Computed values

HSEsol gives monoclinic Tl3BrF2 (P2_1/m) a volume per atom of 26.7 Å^3/atom.
r²SCAN+rVV10 predicts that monoclinic K2Ag2SiTe4 (P2/c) has a volume per atom of 31.2 Å^3/atom.
r²SCAN+U gives monoclinic Ca2MoO4 (C2/m) a volume per atom of 14.7 Å^3/atom.
r²SCAN+rVV10 predicts that rhombohedral InIr2NbS6 (R3) has a volume per atom of 22.3 Å^3/atom.